Within r²SCAN+rVV10, the band of the Si-O stretch of OH bonded to Si (mixed with the bend of OH bonded to Si; motion of the slab's own bonds; the higher in wavenumber of 2 such; one mode per cell) at the reacting site before the step O-H* + O-Hf(NEtMe)3* → (O)2Hf(NEtMe)2* + HNEtMe (earlier: Hf(NEtMe)4 binds at O-H and loses NEtMe as HNEtMe) on amorphous SiO2 with 4.1 OH per nm² (1.5 nm² cell) (remark: such values missed their lab check in r2SCAN+rVV10; one small patch, and a learned potential made the glass) is found to have a harmonic wavenumber of 965 cm^-1.